Sn on the Zr site in baddeleyite (ZrO2) (charge -1, spin 1/2, about C1 symmetry, nucleus: Zr with 7 O at 2.07 to 2.27 Å, 3.52 Å from the atom with the most spin) was studied in r2SCAN on HSE06 geometries (remark: this charge is never the stable one), where its quadrupole coupling eQVzz/h of ⁹¹Zr equals -21.0 MHz and its net spin on the atom (in its Voronoi cell) equals 0.017 electrons.